DFT results

- monoclinic HfO2 in P21/c, interstitial N, net spin 1 μB at charge -2 and 0 μB at charge -3: DFT (r2SCAN) (remark: one charge is never the lowest (negative U); the same atoms are lower as another defect) total mass-weighted distortion ΔQ (-2/-3) 7.42 amu^½ Å, maximum ionic displacement between the -2 and -3 charge states 0.46 Å